Computed values

| Compound | System | Method | Remark | FWHM at 0 K of the luminescence from electron capture by a centre of charge +6 [eV] |
|---|---|---|---|---|
| monoclinic HfO₂ | substitutional C on the O site, O site, CN = 3 (Hf), d_avg = 2.08 Å, M = 0 μB (q = +6), 1 μB (q = +5) | HSE | it has rearranged away from the named sites; one charge is never the lowest (negative U); an unsure charge correction; such values missed their lab check | 0.46 |